- La on Hf's site near the interface of monoclinic HfO2(001) on amorphous SiO2, 0.9 Å from interface 2 on the m-HfO$_2$ side, 7-fold O-coordinated site: TASK (remark: one site in one model; a metastable level in HSE06; involves a charge at which the stack's own anions bond to each other; the same calculation in HSE06 missed its lab check) transition level above valence band of monoclinic HfO2 (+1/0) 0.61 eV